Crystal  Space group  Method  Remark  Excess of the least direct gap over the band gap by DD-r2SCANH [eV]
orthorhombic LaInO3  Pnma  DD-r2SCANH with spin-orbit coupling  -  0.00
weberite calcium pyroantimonate  -  DD-r2SCANH with spin-orbit coupling  -  0.30
barium bismuth tantalate  I4/mmm  DD-r2SCANH with spin-orbit coupling  -  0.25
Cl4 Cu1 In1  P-42c  DD-r2SCANH with spin-orbit coupling  -  0.00
Rb2In2As2O  C2/m  DD-r2SCANH with spin-orbit coupling  -  0.00
As1 Fe1 Te1  P21/c  DD-r2SCANH with spin-orbit coupling  -  0.00
ZrSiO4  I41/amd  DD-r2SCANH with spin-orbit coupling  -  0.29
K2 O11 Sb4  C2/m  DD-r2SCANH with spin-orbit coupling  -  0.04
Pb2 S4 Zr1  Pbam  DD-r2SCANH with spin-orbit coupling  -  0.08
Ca1 O8 V2 Zr1  I-4m2  DD-r2SCANH with spin-orbit coupling  -  0.00
O8 Sr2 Ti3  C2/m  DD-r2SCANH with spin-orbit coupling  -  0.17
Ba3 In2 O6  I4/mmm  DD-r2SCANH with spin-orbit coupling  -  0.73
scheelite erbium orthovanadate  -  DD-r2SCANH  4f levels left out  0.00
Al2 B2 O7 Sr1  R-3c  DD-r2SCANH with spin-orbit coupling  -  0.00
Ba1 Mg2 O3  Cmc21  DD-r2SCANH with spin-orbit coupling  -  0.10
As1 Bi1 Cd2 O6  Cmc21  DD-r2SCANH with spin-orbit coupling  -  0.00